Calculated properties

Formula & System & Method & Remark & IR intensity per cell with the field normal to the surface [km/mol] \\
\hline
α-cristobalite SiO2(101) with 4.9 single silanols per nm² & band of the C-C stretch of CH bonded to two C and Hf (mixed with the bend of CH bonded to two C and Hf; the higher in wavenumber of 2 such; 4 modes per cell) at the reacting site after the step O-Hf(C5H5)2Cl* + H2O → O-Hf(C5H5)2(OH)* + HCl (earlier: HfCp2Cl2 binds at O-H and loses Cl as HCl), 1.6 nm² cell & PBEsol & not checked against measurements; another conformer than in r2SCAN+rVV10; the product may have lower forms & 1.0 \\